Sn6SSeTe4 [Cm] | GGA-PBEsol | volume 32.6 Å³/atom
tetragonal FeIrPdMn [I-4m2] | PET-OMat-S (machine-learned potential) | volume 13.7 Å³/atom
tetragonal CaCuAs [P4/nmm] | r²SCAN | volume 19.5 Å³/atom
hexagonal LaYNi4Ga2 [P-6m2], biaxial ε∥ = +2.4%, (0001) plane | DFT-LDA | volume 16.6 Å³/atom